Simulation summary

Co5GeB2 (I4/mcm) by r2SCAN (remark: the magnetic order is undecided) → net spin moment 0.0 μB/atom
Pt1 Se2 Tl6 (R-3, rhombohedral) by r2SCAN+rVV10 → K0 26 GPa
LaTa3N6 (P21/m) by r2SCAN → K0 209 GPa
kilchoanite (tricalcium disilicate) by an estimate of Ce³⁺'s light (r2SCAN+U ΔSCF and a learned potential's force constants, scaled to measurement) → estimated Ce³⁺ 5d→4f emission energy 3.10 eV
MnAs (Fm-3m) by r2SCAN → site magnetic moment (max.) 3.99 Bohr magnetons, net magnetization 1.30 T, magnitude of the spin polarization at the Fermi level 64 %, energy of the lowest non-ferromagnetic order relative to the ferromagnetic state 41.8 meV per magnetic atom [measured: MnAs (NiAs type, P63/mmc): ordered moment = 3.4 μB (for Mn); MnAs (P63/mmc): saturation magnetisation = 1.09 T (low temperature, T to 0 K)]
Mg1 P2 Rb2 S6 (Pnnm, orthorhombic) by r2SCAN+rVV10 → enthalpy of formation -1.1 eV per atom
Bi1 O6 Sc1 Ti1 (I4, tetragonal) by r2SCAN → net spin moment 0.0 μB/atom
Pr2PdSnO7 (Imma) by PBEsol (remark: 4f moments left out) → net spin moment 0.0 μB/atom